Computed values

We ran r2SCAN, without spin-orbit coupling on 3R-ZrCl₂ (space group R3m, no. 160) and found that its mean electron mass is 0.78 electron masses. When CdGeO3 ilmenite (space group R-3) is calculated with a calculation of effective masses (r2SCAN on HSE06's structure, without spin-orbit coupling), the hole mass in the lightest direction is 2.30 mₑ, the hole mass in the heaviest direction is 3.59 mₑ, the holes' distance to the next band at their edge is 0.36 eV, the electrons' least distance to the next band, among the states near their edge is 4.23 eV, the holes' least distance to the next band, among the states near their edge is 0.00 eV and the distance from the electrons' edge to the other spin's is 0.00 eV. We ran DFT-PBEsol on RaAcAu₃Pb (space group P3m1, no. 156) and found that its net moment is 0.00 μB per atom. We ran DFT-r2SCAN on MoNiZn (space group F-43m) and found that its density is 8.41 g/cm³, its energy above competing phases is 363 meV/atom, its cohesive energy is 3.72 eV/atom and its states at Fermi level is 0.06 per eV per atom. When KCu2AsS4 (space group I-42m) is calculated with DFT-r2SCAN, the net moment is 0.00 μB per atom. When K₂CN₂ (space group P6₃mc, no. 186) is calculated with DFT-r2SCAN, the energy of formation is -0.52 eV per atom. When Rb₆Zn₂O₅ (space group C2/m, no. 12) is calculated with r2SCAN+rVV10, the density is 4.26 g/cm³, the energy above competing phases is 11 meV/atom and the cohesive energy is 3.14 eV/atom. When Li₄PdPt₃H₄ (space group P4mm, no. 99) is calculated with vdW-DF-cx, the net moment is 0.00 μB per atom.